[r2SCAN+rVV10//rev-vdW-DF2] CCN* → CN* + C* on Si-terminated NbSi2(10-12) (remark: the same calculation in rev-vdW-DF2 missed its lab check; the surface itself rearranges): activation energy from the adsorbed reactant = 1.62 eV
[RPBE//rev-vdW-DF2] OH* + * → H* + O* on Ru(0001), with * a surface site: activation energy from the adsorbed reactant = 0.95 eV
[HSE06-D3(BJ)//r2SCAN+rVV10 with a ωB97M-V cluster correction] Si(111), with one H on each top Si atom, reaction Si-H* + Hf(NEtMe)4 → Si-Hf(NEtMe)3* + HNEtMe (ligand exchange on a hydrogen-ended surface), 1.15 nm² cell (remark: not checked against measurements): overall reaction barrier, maximum energy rise from any state to a subsequent state, including product desorption = 0.84 eV
[ωB97M(2) with measured sublimation enthalpies and rev-vdW-DF2's formation energy of the solid] the reaction NiCp2(g) + 4 SiH2I2(g) → NiSi2(s) + 2 CpH(g) + 2 SiI4(g) + 3 H2(g) (remark: the same calculation in ωB97M-V missed its lab check): enthalpy change of the reaction at 298 K = -1.20 eV
[LAK on r2SCAN geometries] O-site-doped ZnO (P63mc, [F]/([F]+[O]) = 2.78%, N_F = 1.2×10²¹ cm⁻³), periodic charge-neutral doping, pristine r2SCAN lattice constants, SOC not included (remark: not checked against measurements): number of free electrons donated by each dopant atom = 1
[DFT-LDA] wurtzite-type GaN with beryllium substituted on 12.5% and silicon on 12.5% of the cation sites, fully relaxed, single Ga36Be6Si6N48 SQS (remark: the same calculation in HSE06 missed its lab check): calculated VBM–CBM gap (counting any defect levels) = 2.1 eV
[DD-r2SCAN] zircon-type ZrSiO4, pair made of an O vacancy and an O vacancy, lowest-energy configuration for each charge state (remark: its two charges lie on unlike sites or axes; not checked against measurements): charge-state transition level (4+/+) referenced to the VBM = 4.05 eV, d(E_T − E_V)/dp, +4/+1 level = -17 meV/GPa, d(E_C − E_T)/dp, +4/+1 level = 43 meV/GPa
[a collision-limit estimate on r2SCAN-D4//PBE0-D3(BJ)] gas-phase reaction [AlH2(NH2)]2 → 2 AlH2(NH2) (remark: not checked against measurements): log10 of an upper bound on the high-pressure rate constant in s⁻¹ at 200 °C = -7.3, log10 of an upper bound on the high-pressure rate constant in s⁻¹ at 300 °C = -2.6, log10 of an upper bound on the high-pressure rate constant in s⁻¹ at 400 °C = 0.6
[r2SCAN-D4//ωB97X-D3(BJ)] gas-phase dissociative ionization e⁻ + AlMe2(OMe) → AlMe(OMe)⁺ + CH3 + 2 e⁻ (remark: not checked against measurements): thermodynamic threshold (T = 0 K) = 9.77 eV
[DD-RSH-CAM] tetragonal rutile SnO2, Cl incorporated on the O sublattice (remark: a further charge may be stable; this method missed its lab check): most positive stable charge = 1 e, q_min (lowest stable charge state) = 0.00 e
[r²SCAN] Cu (Fm-3m, #225), Si-F complex formed by replacing two Cu atoms with one Si and one F, 108-site supercell, 3.08 Å apart, on lattice sites 2.53 Å apart, sharing no host neighbours: minimum F-Cu distance = 2.13 Å, off-centre shift of fluorine relative to its lattice site = 0.51 Å
[ωB97X-D3(BJ)] gaseous HfCp2Me2, name: bis(cyclopentadienyl)dimethylhafnium: Hirshfeld charge of the hafnium atom = 0.53 e, Hirshfeld group charge q(Cp) per ligand = -0.03 e, Hirshfeld partial charge on each Me ligand = -0.24 e